Computed values

| Formula | Symmetry | Case | Theory | Result |
|---|---|---|---|---|
| ZrMoNiSi3 | Amm2 | on the lattice of ZrHfNiSi3 | PBEsol | frequency of the lowest Γ-point optical mode (negative values denote imaginary frequencies) 122.2 1/cm |
| orthorhombic NiPSr₂ | Amm2 | in the Ca₂NiP lattice | HSE06 | calculated band gap Eg 0.00 eV |
| trigonal GaGe₂SbSe₅ | P3m1 | in the ScGe₂SbSe₅ lattice | rVV10 | density of electronic states g(E) within roughly 0.2 eV on either side of the Fermi level 0.339 states/eV per atom |
| PbBi2S4 | R-3m | - | HSE06 | calculated band gap Eg 1.34 eV |
| tetragonal AgAl₂BaSi | I4mm | - | r2SCAN | room-temperature resistivity 23.6 micro-ohm cm |
| cubic C₃NTi₄ | Pm3̄m | - | HSE06 | mean atomic volume 9.8 Å^3/atom |
| tetragonal AgPd | I4₁/amd | - | PBEsol | room-temperature resistivity 2.8 micro-ohm cm |
| Mo2C | P-31m | - | r2SCAN | density of electronic states g(E) within roughly 0.2 eV on either side of the Fermi level 0.623 states/eV per atom |